TASK run on near-interface oxygen vacancy in a-Al₂O₃/a-SiO₂, 5.2 Å into the amorphous Al2O3 from interface 1 (remark: one site in one model; shallow levels aren't counted; a nearby site is lower; a lower state of another sort isn't counted; includes a wider rearrangement of the stack; a lower structure may be missing) finished: stable charge state at the VBM of amorphous Al₂O₃ = 2 e, stable charge state at the CBM of amorphous Al₂O₃ = -2 e